DFT results

We ran r2SCAN on an In atom (bonded to 6 O; 3.81 Å from the defect) at interstitial H (charge -1; as H on metal; nearest metals Zn at 1.7 Å, In at 1.9 Å, Zn at 2.8 Å, Zn at 3.0 Å and Zn at 3.4 Å) in amorphous In-Zn-O with In:Zn = 2:1 (remark: not checked against measurements; a learned potential made the glass; usually not the lowest form at this charge; includes a lasting rearrangement of the glass; without the cell's charged background, about 0.2 eV higher per unit of positive charge; with the core hole its sign may differ) and found that its initial-state In 1s core-level binding energy shift relative to the In average in the defect-free film is 0.07 eV and its In 1s BE shift (initial state only, same atom, defective minus pristine) is -0.10 eV.
When an In atom (bonded to 5 O; 3.72 Å from the defect) at interstitial H (charge -1; as H on metal; nearest metals In at 1.9 Å, In at 1.9 Å, In at 2.3 Å, In at 3.0 Å and Zn at 3.6 Å) in amorphous In-Zn-O with In:Zn = 5:1 is calculated with r2SCAN (remark: not checked against measurements; a learned potential made the glass; usually not the lowest form at this charge; without the cell's charged background, about 0.2 eV higher per unit of positive charge; with the core hole its sign may differ), the initial-state In 1s core-level binding energy shift relative to the In average in the defect-free film is -0.41 eV and the In 1s BE shift (initial state only, same atom, defective minus pristine) is 0.03 eV.